Calculated properties

According to PBEsol at r²SCAN's lattice, the Al–H complex (Al$_{\mathrm{Zr}}$–H$_{\mathrm{i}}$) in monoclinic zirconia (defect charge 0, C1 point symmetry) has a length of the H–O bond at the defect center in a supercell of 72 lattice sites with single-k-point sampling of 0.986 angstrom, a H···O distance from the defect's H to the nearest acceptor it faces (72-site supercell, single k-point) of 2.097 angstrom and an average Al–O bond length (3 bonds of the defect Al, 72-site supercell, single k-point) of 1.919 angstrom.